{"formula": "AlAsO4", "sg": "P3121", "xc": "MACE-MPA-0+D3(BJ) (machine-learned potential)", "ΔEf [eV per atom]": -2.16, "measured": "formation enthalpy = -1431.1 kJ/mol, or -2.4721 eV/atom (298.15 K)"}
{"formula": "PI3", "sg": "R-3", "case": "at 4 GPa", "xc": "rev-vdW-DF2", "cell volume per atom [Å³/atom]": 29.9}
{"formula": "MnCrY₂O₆", "sg": "P6̄m2", "xc": "PBE", "lattice parameter a [Å]": 3.545, "lattice constant c [Å]": 11.66, "volumetric mass density [g/cm3]": 4.979, "mean nearest-neighbour (NN) spacing [Å]": 2.012}
{"formula": "ZrMnO₃", "sg": "R3̄", "case": "-1.6% uniaxial strain along [1-100]", "xc": "PBEsol", "remark": "doubtful", "orientationally averaged effective hole mass (harmonic average) [m_e]": 5.046}
{"formula": "ordered Ti₂Ge₀.₅Si₀.₅", "sg": "P6̄m2", "case": "at 6 GPa", "xc": "MACE-MPA-0 (machine-learned potential)", "cell volume per atom [Å³/atom]": 15.0}
{"formula": "Sr2HfTiO6", "sg": "Fm-3m", "case": "+1.6% biaxial strain in the (001) plane", "xc": "PBEsol", "average electron effective mass [m_e]": 0.63}
{"formula": "Ga2PSb", "sg": "F-43m", "xc": "r2SCAN", "calculated energy gap [eV]": 0.00}
{"formula": "WTa₂C₃", "sg": "Cmcm", "xc": "PET-OMat-S (machine-learned potential)", "incompressibility [GPa]": 324}